{"compound": "MoS2", "system": "sheet", "method": "PBE+D3(BJ)", "ionization potential [eV]": 5.92}
{"compound": "gallium monoselenide", "system": "2D sheet, bilayer, 180° twist, Se above a hollow site", "method": "DFT (LDA)", "ionization potential [eV]": 5.61}
{"compound": "WS2", "system": "sheet, two layers, turned 180°, S over S", "method": "r2SCAN+rVV10", "ionization potential [eV]": 5.70}
{"compound": "MoTe2", "system": "sheet, two layers, turned 180°, Te over Mo", "method": "DFT (r2SCAN)", "ionization potential [eV]": 4.95}